Calculated properties

compound	space group	system	theory	remark	result
aqueous conversion of [Mg(NH3)(OH)(H2O)4]⁺ (octahedral, singlet) to [Mg(NH3)(OH)(H2O)2]⁺ (tetrahedral, singlet)	-	stoichiometry completed with H₂O(l)	r2SCAN-D4/SMD//B3LYP-D4 with no outer waters	not checked against measurements	ΔG⦵ at 25 °C 23.0 kJ mol⁻¹
phosphosilicate glass (PSG) with P:Si = 1:8 (Si32P4O74 model)	-	reaction Si-O + NH3 → Si-NH2 + H-O of one molecule with one Si-O bond, at the top of the reaction barrier for one typical 1.62 Å bond, first shell of attacked Si: 4 O, of departing O: 2 Si, starting angle at O 131°	r2SCAN+rVV10	the glass is a bond-switching model	Bader charge on the attacked Si atom 3.21 e; leaving O Bader charge -1.53 e; Bader charge on the N atom of the molecule -1.59 e; AIM charge on the hydrogen atom being transferred 0.56 e
rearranged form of fluorinated β-Ga2O3(010), with terminal F and bridging F	-	recoil ejection of F from the surface, 1.37 nm² slab at 0 K, outermost F launched along the outward normal, 1 bond to substrate Ga	r2SCAN meta-GGA	-	length of the F-Ga bond anchoring it to the surface prior to recoil 1.73 angstrom; q_Bader of the kicked F (before the kick) -0.67 e; average Bader charge on the bonded Ga neighbours prior to recoil 2.04 e
gaseous AlF3(NHMe2)	-	name: (dimethylamine)trifluoroaluminium	binary-encounter-Bethe (BEB) theory on Hartree-Fock orbitals with an ωB97M-V threshold	not checked against measurements	electron-impact ionization rate constant (Maxwellian EEDF, T_e = 2 eV) 4.3e-17 m³/s; electron-impact ionization rate constant (Maxwellian EEDF, T_e = 3 eV) 6.4e-16 m³/s; electron-impact ionization rate constant (Maxwellian EEDF, T_e = 5 eV) 6.9e-15 m³/s; electron-impact ionization rate constant (Maxwellian EEDF, T_e = 10 eV) 5.3e-14 m³/s
surface step Al(CH3)3Cl* + Ti(CH3)Cl2* → Ti(CH3)2Cl2* + Al(CH3)2Cl* on the aluminum-terminated (110) face of Al3Ti	-	-	rev-vdW-DF2	this method missed its lab check; the saddle is only one stage's, and another may be higher; DFT didn't follow the whole path	activation energy relative to the separately adsorbed reactants 0.14 eV
free-standing (101) slab of polar orthorhombic (Pca21) Hf0.5Zr0.5O2 with 8 cation layers	-	polarized along c, alternating planes of hafnium and zirconium, 1 oxygen per 37 Å² of each face exchanged for 2 fluorine apiece	r2SCAN+rVV10	not checked against measurements; it may have no barrier to the lower form; only metastable	(d_1,2 − d_bulk)/d_bulk for cation planes numbered from the +P face -15.8 %; (d_2,3 − d_bulk)/d_bulk for cation planes numbered from the +P face 6.1 %; (d_3,4 − d_bulk)/d_bulk for cation planes numbered from the +P face -1.4 %; (d_4,5 − d_bulk)/d_bulk for cation planes numbered from the +P face 2.3 %; (d_5,6 − d_bulk)/d_bulk for cation planes numbered from the +P face 0.0 %; (d_6,7 − d_bulk)/d_bulk for cation planes numbered from the +P face 5.8 %
wurtzite ZnO with 58.3% Mg on the cation sublattice	-	stress-free, Mg28Zn20O48 SQS supercell, one configuration, monodomain	r2SCAN+rVV10	not checked against measurements	piezoelectric stress coefficient e33 1.60 C/m2; piezoelectric stress coefficient e31 -0.67 C/m2; piezoelectric stress coefficient e15 -0.45 C/m2; e31,eff of a substrate-clamped thin film -1.64 C/m2
YPtIn	P-62m	r2SCAN structure	HSE06 + Boltzmann transport with a constant mean free path	not checked against measurements	transverse Lorentz-force magnetoresistance Δρ/ρ (mean over three axes, B × MFP = 100 T nm) 2.5 %; transverse Lorentz-force magnetoresistance Δρ/ρ (mean over three axes, B × MFP = 1000 T nm) 50 %; orbital Δρ_∥/ρ_0 averaged over three axes at Bℓ = 100 T·nm 1.2 %; orbital Δρ_∥/ρ_0 averaged over three axes at Bℓ = 1000 T·nm 18 %
monoclinic HfO2	P21/c	oxygen–silicon complex (O_{i}–Si_{Hf}), most stable geometry for each charge state	r2SCAN meta-GGA	the supercell may bias an open shell's anisotropy; not checked against measurements	minimum principal component of the elastic dipole tensor, charge state +1, Fermi level at the valence band maximum (positive for expansion) -8.6 eV; intermediate principal component of the defect elastic dipole in charge state +1, Fermi energy at the valence-band maximum, positive for a defect that expands the host -3.3 eV; largest elastic dipole eigenvalue at charge +1, Fermi energy at the valence-band maximum (positive if the lattice expands) 11.0 eV
Ni2Si	Pnma	O trapped at a vacancy of Si, O next to 1 Si and 4 Ni, including the vacancy's formation, O taken from H2O with release of H2, removed Si referred to the pure element	PBEsol on rescaled r2SCAN geometries	not checked against measurements	dissolution energy neglecting zero-point vibrations 4.38 eV; dissolution energy with r2SCAN zero-point correction 4.17 eV
Ga0.75Sc0.25N, layered hexagonal, buckling suppressed by constraint, B dopant on 16.7% of cation sites	-	zero external stress, random alloy modelled by one Ga28Sc12B8N48 SQS	r2SCAN meta-GGA	not checked against measurements	a lattice parameter 3.268 angstrom; c-axis length 4.919 angstrom
hydrogenated amorphous silicon carbonitride (SiCN:H) with 21% H (modelled as Si46N32C26H28)	-	reaction Si-H + H2O → Si-OH + H2 of one molecule with one Si-H bond, lowest found in a search over such bonds	rev-vdW-DF2 on r2SCAN+rVV10 geometries	the same calculation in r2SCAN+rVV10 missed its lab check on reaction energies; the glass is a bond-switching model; this glass's gap and easiest reactions may be those of defects	reaction energy E_rxn (w.r.t. the isolated molecule and bare glass, by-product outgassed, negative if downhill) -1.28 eV
Cu	Fm-3m	Si_Cu at the ESF on the (111) plane	RPBE on r2SCAN geometries	not checked against measurements	E_seg at the site nearest the fault plane, negative for binding -0.062 eV
the gas-phase dissociation SiF3(OH) → SiF2(OH) + F	-	-	r2SCAN-D4//ωB97X-D3(BJ)	not checked against measurements	dissociation energy at 0 K 6.85 eV
ZnGaInO4	P2/m	nitrogen–aluminum complex (N_{O}–Al_{Ga}), cation-ordered cell, minimum-energy defect configuration for every charge state	r2SCAN meta-GGA	the supercell may bias an open shell's anisotropy; not checked against measurements	rate of change of the formation energy with equibiaxial tensile strain in (001), charge +2, Fermi level at the top of the valence band 115 meV/%; formation energy strain slope, uniaxial tension ∥ [100], q = +2, E_F − E_VBM = 0 -24 meV/%
perovskite-structured SrHfO3	-	film orientation: (001), biaxial strain: -1%, space group: P21/m, axes: pseudocubic with a ≤ b, single domain, fixed strain, 0 K	r2SCAN+rVV10 with PBEsol's Born charges and ε∞	not checked against measurements	mean static dielectric constant ε_0 26.2; static dielectric constant perpendicular to the film 28.9; static dielectric constant ε_0 in the a direction 24.2; static relative permittivity along the b axis 25.4; ε_c(0) 28.9